Computed values

formula & system & method & remark & log10 γ (reaction probability per gas-phase collision with the surface, no blocking by the layer, 300 °C) \\
\hline
dissociation of adsorbed CH3CH2I into adsorbed CH3CHI and H on PF3-precovered Ir(111) (2.9 PF3 per nm²) & simulation cell of 1.03 nm² in the surface plane & harmonic transition-state theory on RPBE//rev-vdW-DF2 & any barrier to entering the layer is left out; further bonds break past the saddle & -14.5 \\
HCOOH* → CHOH* + O* on Ru(10-15) precovered with 1.2 dmbd nm⁻² & 1.69 nm² cell, dmbd: 2,3-dimethylbutadiene & harmonic transition-state theory on r²SCAN+rVV10//rev-vdW-DF2 & the same calculation in rev-vdW-DF2 missed its lab check on clean surfaces' barriers; any barrier to entering the layer is left out & 0.0 \\
reaction Rh(EtCp)(cod)* → Rh(cyclo[CH2CH2CHCHCH2CHCHCH])(EtCp)* + H* on Rh(111) precovered with 1.3 (EtCp) per nm² & 1.57 nm² cell, cod: 1,5-cyclooctadiene & harmonic transition-state theory on r²SCAN+rVV10//rev-vdW-DF2 & the same calculation in rev-vdW-DF2 missed its lab check on clean surfaces' barriers; any barrier to entering the layer is left out; the slab's lower magnetic state isn't used; may be too fast, as any rise to the separated fragments isn't counted & 0.0 \\
CH3CH2I(ad) → CH3CHI(ad) + H(ad) on EtCp/Mo(110) (EtCp precoverage 2.3 × 10¹⁴ cm⁻²) & simulation cell of 1.75 nm² in the surface plane & harmonic transition-state theory on rev-vdW-DF2 & this method missed its lab check on clean surfaces' barriers; any barrier to entering the layer is left out; may be too fast, as any rise to the separated fragments isn't counted; a reactant or product has no intact minimum; further bonds break past the saddle & -5.5 \\